ScV$_{3}$O$_{9}$ (C2/c) by DFT (r2SCAN) => static dielectric constant κ 10.6
Ca$_{10}$(O$_{2}$)(PO$_{4}$)$_{6}$ (P$\bar{3}$) by DFT (r2SCAN) => mean force-constant self-term for Ca 124 N/m, mean force-constant self-term for P 1038 N/m, mean force-constant self-term for O 319 N/m
BaSrMgP$_{2}$ (Cmc2$_{1}$), p-type transport by HSE06 + spin-orbit coupling => Seebeck coefficient at 900 K and a carrier concentration of 1e+18 cm⁻³ 690 μV/K, Seebeck coefficient at 900 K and a carrier concentration of 1e+19 cm⁻³ 493 μV/K, Seebeck coefficient at 900 K and a carrier concentration of 1e+20 cm⁻³ 301 μV/K, Seebeck coefficient at 900 K and a carrier concentration of 1e+21 cm⁻³ 138 μV/K
YAgMgF$_{6}$ (P4$_{2}$nm) by DFT (r2SCAN) (remark: signs depend on the cell's orientation) => electronic term of the EO tensor element r$_{51}$ -0.01 pm/V, electronic term of the EO tensor element r$_{33}$ 0.15 pm/V, electronic term of the EO tensor element r$_{13}$ -0.01 pm/V
antifluorite Mg2Ge (Fm-3m) by DFT (r2SCAN) => 1D u$_{rms}$(Mg) at 298 K 0.099 angstrom, 1D u$_{rms}$(Ge) at 298 K 0.083 angstrom
CdZnSe$_{2}$ (Cm), n-type carriers by r2SCAN + spin-orbit coupling => (PF/τ)_max (300 K) 1.3 ×10¹⁰ W/(m K² s), (PF/τ)_max (600 K) 3.6 ×10¹⁰ W/(m K² s), (PF/τ)_max (900 K) 6.5 ×10¹⁰ W/(m K² s)
Bi$_{3}$ScS$_{6}$ (P2$_{1}$/m), p-type transport by r2SCAN + spin-orbit coupling (remark: The undoped crystal's own electrons and holes change the coefficient by 10 μV/K or more up to 10¹⁹ per cm³ at 900 K, and the second set's often at heavier doping and lower temperature too. Those values hang on the gap, and on giving electrons and holes the same relaxation time. r2SCAN usually makes a gap too narrow. HSE06 gives these bands a gap of 1.07 eV) => Seebeck coefficient at 900 K and a carrier concentration of 1e+18 cm⁻³ 73 μV/K, Seebeck coefficient at 900 K and a carrier concentration of 1e+19 cm⁻³ 431 μV/K, Seebeck coefficient at 900 K and a carrier concentration of 1e+20 cm⁻³ 272 μV/K, Seebeck coefficient at 900 K and a carrier concentration of 1e+21 cm⁻³ 115 μV/K
KPrPdO3 (C2/m) by r2SCAN + spin-orbit coupling (remark: The undoped crystal's own electrons and holes change the coefficient by 10 μV/K or more up to 10¹⁸ per cm³ at 600 K and up to 10²⁰ at 900 K, and the second set's often at heavier doping and lower temperature too. Those values, of which some even have their sign reversed, hang on the gap, and on giving electrons and holes the same relaxation time. r2SCAN usually makes a gap too narrow. In the DFT code and without spin-orbit coupling, HSE06 gives these bands a gap of 2.33 eV) => electrical conductivity per relaxation time σ/τ of the undoped material in its most conductive direction at 600 K 0.038 ×10¹⁸ per Ω m s, electrical conductivity per relaxation time σ/τ of the undoped material in its most conductive direction at 900 K 0.83 ×10¹⁸ per Ω m s, undoped electrical conductivity over relaxation time along the second principal axis at 600 K 0.00055 ×10¹⁸ per Ω m s, undoped electrical conductivity over relaxation time along the second principal axis at 900 K 0.0096 ×10¹⁸ per Ω m s, undoped σ/τ along the least conducting axis at 600 K 0.00023 ×10¹⁸ per Ω m s, undoped σ/τ along the least conducting axis at 900 K 0.0041 ×10¹⁸ per Ω m s
InGa$_{3}$Sb$_{4}$ (P$\bar{4}$3m) by r2SCAN+rVV10 => average phonon frequency of the In atoms 123 cm^-1, average phonon frequency of the Ga atoms 159 cm^-1, average phonon frequency of the Sb atoms 128 cm^-1
LaIrO$_{3}$ (Pnma), at 300 K by DFT (r2SCAN) => κ$_{L}$,a 7.5 W m⁻¹ K⁻¹, lattice contribution to the b-axis thermal conductivity 6.0 W m⁻¹ K⁻¹, lattice part of the thermal conductivity along c 6.5 W m⁻¹ K⁻¹
TiPd$_{5}$Ge (P4/mmm) by DFT (r2SCAN) => electron-phonon resistivity at 300 K 24.0 μΩ-cm
CuAsTe (Pnma) by DFT (r2SCAN) => 1D u$_{rms}$(Cu) at 298 K 0.119 angstrom, 1D u$_{rms}$(As) at 298 K 0.105 angstrom, 1D u$_{rms}$(Te) at 298 K 0.103 angstrom
Na2HPO3·5H2O (Pmn21) by r2SCAN+rVV10 and r2SCAN (remark: signs depend on the cell's orientation) => piezoelectric stress constant (e$_{15}$) -0.01 C m⁻², piezoelectric stress constant (e$_{24}$) 0.15 C m⁻², piezoelectric stress constant (e$_{31}$) 0.01 C m⁻², piezoelectric stress constant (e$_{32}$) 0.11 C m⁻², piezoelectric stress constant (e$_{33}$) 0.17 C m⁻²
La$_{2}$NSeF (C2/m), p-type transport by HSE06 + spin-orbit coupling => Seebeck coefficient at 300 K and a carrier concentration of 1e+18 cm⁻³ 694 μV/K, Seebeck coefficient at 300 K and a carrier concentration of 1e+19 cm⁻³ 495 μV/K, Seebeck coefficient at 300 K and a carrier concentration of 1e+20 cm⁻³ 300 μV/K, Seebeck coefficient at 300 K and a carrier concentration of 1e+21 cm⁻³ 117 μV/K
HoAsO$_{4}$ (I4$_{1}$/amd) by DFT (r2SCAN) => lattice vibrational free energy at 50 K 73 meV per atom, lattice vibrational free energy at 100 K 71 meV per atom, lattice vibrational free energy at 200 K 62 meV per atom, lattice vibrational free energy at 298 K 45 meV per atom, lattice vibrational free energy at 600 K -41 meV per atom, lattice vibrational free energy at 1000 K -209 meV per atom
SrP$_{3}$ (C2/m) by DFT (r2SCAN) => Fröhlich coupling constant α for electrons 0.647, stabilisation energy of the electron polaron 14 meV, electron polaron effective mass 0.46 mₑ, averaged LO-phonon energy E$_{LO}$ 21 meV